diamond (carbon), substitutional O, overall spin moment 1 μB when the defect charge is +1, 0 μB when it is 0 | DD-r2SCAN (remark: the spin is unsure; may be a broken-symmetry spin state) | transition level ε(0/+1) measured from the VBM: 2.07 eV | transition level ε(0/+1) measured down from the CBM: 3.52 eV
copper substituted for aluminum at the coincidence-site-lattice (CSL) interface of NiAl(110) and Ru(0001), 0.93 nm² of interface per solute atom, supercell with 8:15 surface cells, rotation angle 30°, in-plane strains in Ru of -0.2% and -2.2% | GGA-PBEsol (remark: the same calculation in r2SCAN missed its lab check; an idealized interface, with no sites tried inside the Ru; the conductor would break within itself first) | change in ideal work of separation per segregant atom, Rice-Wang thermodynamic model, segregant on the NiAl fracture surface (negative if embrittling): 0.23 eV
(CH3)2NNH2 on ruthenium(0001) with a Me-amd precoverage of 3.1 per nm², 1.59 nm² cell, Me-amd: N,N'-dimethylacetamidinate | rev-vdW-DF2 | closest N(ads)–Ru(surf) contact: 2.30 angstrom | longest intra-adsorbate C-N bond length: 1.46 angstrom | internal N-N bond length of the adsorbate: 1.45 angstrom
a-In–Ga–Zn–O with cation ratio In:Ga:Zn = 2:1:1, random O atom, defects: none | r2SCAN with half a core hole (remark: such values missed their lab check; a learned potential made the glass) | mean O K-edge NEXAFS onset of the 5 sites having 1 In, 1 Ga and 1 Zn as bonded neighbours (threshold of 0.25 Mb, spectra broadened by 1 eV and calibrated to the experimental peak of ZnO): 531.63 eV | O K-edge XAS centroid (528–548 eV, 1 eV broadening, calibrated to the measured ZnO peak, averaged over 64 sites): 538.66 eV | spectral centre of mass of the O K-edge absorption (528 to 548 eV, 1 eV smearing, calibrated using the measured peak of ZnO, minimum among 64 sites): 538.00 eV | max E$_{centroid}$ across 64 sites for O K-edge XAS (528–548 eV, 1 eV broadening, calibrated on the measured ZnO peak): 539.37 eV | 1σ spread of the O K-edge absorption centroid over 64 sites: 0.30 eV | mean O K-edge absorption centroid energy of the 7 O atoms bonded to 2 In and 1 Ga (window 528–548 eV, broadening 1 eV, energy scale calibrated to the measured peak of ZnO): 538.88 eV
hydroxylated ($\bar{1}$11)-oriented monoclinic HfO$_{2}$ surface with 2.3 × 10¹⁴ terminal and 2.3 × 10¹⁴ bridging OH per cm², band of the antisymmetric Mo-O stretch of O bonded to Hf and Mo (the higher in wavenumber of 2 such; 2 modes per cell) at the reacting site after the step O-H* + O-MoO2Cl* → (O)2MoO2* + HCl (earlier: MoO2Cl2 binds at O-H and loses Cl as HCl), 1.3 nm² supercell | GGA-PBEsol (remark: other bonds also changed, which the equation doesn't show; the product may have lower forms) | average length of the bonds undergoing the stretching vibration: 1.831 angstrom
interstitial O near the interface of amorphous HfO2 on amorphous In2O3, 0.3 Å into the amorphous HfO2 from interface 2, bonded to 1 Hf + 2 O at charge +2, bonded to 3 Hf at charge -2 | HISS (remark: one site in one model; not converged with the cell's size; its depth differs with its charge; the same calculation in HSE06 missed its lab check) | U_eff (q = 0): 2.02 eV
one Xe atom on free-standing monolayer h-BN with a 16-atom hole (four rings, fused as in pyrene) whose 10 rim atoms each carry one H, the defect, once relaxed, is different on its two sides, one of which is termed upper | rev-vdW-DF2 on r2SCAN+rVV10 geometries (remark: r2SCAN+rVV10 missed its lab check on the few such cases measured) | signed depth of the upper-side physisorption well (negative if bound): -0.161 eV
the reaction MoH2(EtCp)2* → MoH2(EtCp)* + (EtCp)* on Mo(110) precovered with 9.1 CO per nm², 1.75 nm² cell | rev-vdW-DF2 (remark: this method missed its lab check on clean surfaces' barriers; the barrier may be far too high, as the path may not begin at the reactant's lowest pose; the barrier may be far too high, as the top wasn't joined to the reactant; no saddle, as the path falls straight to the products) | apparent barrier along the proposed path, referenced to the gas-phase reactant: -2.20 eV
B1 magnesia, F–B defect pair (F$_{O}$–B$_{Mg}$), charge 0, atom: B with 2 O at 1.46 to 1.47 Å and 3 Mg at 2.30 to 2.35 Å, part of the defect | PBEsol ΔSCF on r2SCAN geometries (remark: such values missed their lab check, which had only other elements) | B 1s core-level shift with respect to B_Mg in the +1 charge state: -3.08 eV
gaseous Ru(NH2)2Cl4 | ωB97M-V//ωB97X-D3(BJ) (remark: the singlet is spin-contaminated, so the true gap may be twice this; spin-contaminated; a species has a lower, rearranged form) | singlet–triplet energy difference (singlet minus triplet): 3.0 kJ/mol
silicon dangling bond backed by one germanium, one oxygen and one silicon atom near the interface of HfO$_{2}$/SiO$_{2}$ on Si$_{0.5}$Ge$_{0.5}$(001) strained to the silicon lattice, 0.4 Å into the Si0.5Ge0.5 from interface 4, the lower (001) face of Si0.5Ge0.5 against SiO2, total charge 0, reaction: Si-H + H′2 → Si-H′ + HH′ | r2SCAN + transition-state theory with a kT/h prefactor (remark: one path at one site in one model; the products have a lower arrangement; the same calculation in HSE06 missed its lab check) | log10 k$_{r}$ (s⁻¹, ZPE-corrected, T = 125 °C): -7.3 | log10 k$_{r}$ (s⁻¹, ZPE-corrected, T = 400 °C): 1.2
a-In–Ga–Zn–O with cation ratio In:Ga:Zn = 3:2:1, O atom (of a hydroxyl; neighbours In at 2.16 Å (which has 6 O), In at 2.30 Å (5 O), In at 2.37 Å (6 O); H at 0.979 Å; 0.98 Å from the defect) at interstitial H (charge +1; as a hydroxyl; nearest metals In at 2.5 Å, In at 2.5 Å, In at 2.6 Å, In at 3.1 Å and Ga at 3.3 Å), 1 eV broadening applied, energy calibrant: measured ZnO peak | r2SCAN with a full core hole (remark: not checked against measurements; a learned potential made the glass) | oxygen K-edge photoabsorption cross section at peak 1 of 2: 1.16 Mb | O K-edge XAS peak cross-section (peak 2 of 2): 0.83 Mb
ordered Hf$_{0.5}$Zr$_{0.5}$O$_{2}$ (Pc), Ta–C defect pair (Ta$_{Hf}$–C$_{O}$), polar orthorhombic phase, Hf and Zr in alternate (001) planes, charge +3, on the O site with 2 Hf at 2.04 to 2.13 Å and 1 Zr at 2.17 Å, atom: O with 1 C at 1.51 Å, 1 Ta at 2.05 Å, 1 Zr at 2.35 Å and 1 Hf at 2.65 Å, 1.5 Å from the defect | PBEsol ΔSCF on r2SCAN geometries (remark: such values missed their lab check) | O 1s binding energy shift with respect to the corresponding site in the pristine bulk: 2.17 eV | O 1s XPS chemical shift vs. the mean of all oxygen sites in the defect-free crystal: 1.94 eV
threefold-coordinated Ge with a dangling bond, bonded to two Ge and one Si, near the interface of SiO$_{2}$ on strain-relaxed Si$_{0.25}$Ge$_{0.75}$(001), 0.5 Å into the Si0.25Ge0.75 from interface 2, total charge 0, reaction: Ge• + HF → Ge-F + H | RPBE + transition-state theory with a kT/h prefactor (remark: one path at one site in one model; a route with other bond changes is lower; not checked against measurements) | log10 k$_{f}$ (k$_{f}$ in s⁻¹, ZPE-corrected) at 125 °C: -8.0 | log10 k$_{f}$ (k$_{f}$ in s⁻¹, ZPE-corrected) at 400 °C: 0.8 | log10 k$_{r}$ (s⁻¹, ZPE-corrected, T = 125 °C): 9.4 | log10 k$_{r}$ (s⁻¹, ZPE-corrected, T = 400 °C): 11.1
(111) rs-SrO/rs-BaO SL, alternating 2 and 2 cation layers, zero stress, space group R$\bar{3}$m, pseudocubic axes with a ≤ b ≤ c | GGA-PBEsol (remark: the same calculation in r2SCAN+rVV10 missed its lab check) | frequency of the a-polarised soft phonon: 136 1/cm | soft-mode frequency (E ∥ b): 136 1/cm | soft-mode frequency ω$_{s}$ in the c direction: 136 1/cm | soft-mode share of the a-axis lattice permittivity: 0.57 | soft-mode fraction of the ionic dielectric tensor component ε$_{ion}$,bb: 0.57 | ratio of the soft-mode dielectric strength to the ionic permittivity along c: 0.57
(2×2) adatom and rest-atom reconstruction of bare Si(111), surface Si atom (bonded to 2 Si, and to O of the adsorbate; 0.3 Å above the adsorbate-free surface's top heavy atom) beside intact adsorbed acetic acid, coverage 0.65 × 10¹⁴ cm⁻² | r2SCAN on r2SCAN+rVV10 geometries (remark: the real surface's full reconstruction is left out; at best metastable, as a reacted form is lower; a bond of the surface opens) | atoms-in-molecules (AIM) charge on Si in the ground state: 0.88 e | q$_{Bader}$(Si) with the core hole (hole charge included): 0.26 e